compound	system	theory	remark	core-level O 1s binding energy (from the vacuum level of the adsorbate-free surface, calibrated to one measured line) [eV]	core-level O 1s binding-energy shift (relative to the substrate's own line) [eV]
α-cristobalite SiO₂(101) with 4.9 Q³ silanols/nm²	O atom (in Cl3H2HfO3Ti; bonded to Ti and Hf) of the adsorbed product of the step Hf-O-H* + TiCl4 → Hf-O-TiCl3* + HCl (earlier: HfCl4 binds at O-H and loses Cl as HCl, then H2O replaces the grafted group's Cl with OH, releasing HCl (three times)), at a coverage of 0.61/nm²	PBEsol ΔSCF on r²SCAN+rVV10 geometries	its lab check passed, but had no case like this; the product may have lower forms	536.64	-1.31